* Rh₃Sn₇ intermetallic (space group Im-3m), point defect v_Sn⁰ (4-fold site), 40-atom cell, Rh-rich: r²SCAN+D3(BJ)-ATM (remark: doubtful) formation energy E_f 0.18 eV